DFT results

| Crystal | Case | Method | Remark | E_a,app (from the gas-phase reactant) [eV] |
|---|---|---|---|---|
| Ru(acac)2(CO)₂* → Ru(acac)(CO)₂* + acac* on Ru(0001)/O (5.0 O per nm²) | 1.59 nm² cell, acac: acetylacetonate | r2SCAN+rVV10//rev-vdW-DF2 | the same calculation in rev-vdW-DF2 missed its lab check on clean surfaces' barriers; a lower path may have been missed; any barrier to entering the layer is left out; DFT didn't follow the whole path | -2.55 |